Calculated properties

r²SCAN+rVV10 predicts that C4H11GaN2S2 (P21/c) has a mean N on-site force constant of 780 N/m, a mean H on-site force constant of 229 N/m, a mean Ga on-site force constant of 194 N/m, a mean C on-site force constant of 829 N/m and a mean S on-site force constant of 125 N/m.